rhombohedral Ti<sub>2</sub>Al<sub>3</sub>Co<sub>3</sub> (R-3m) was studied in PBEsol, where its mean atomic volume equals 13.0 Å³ per atom.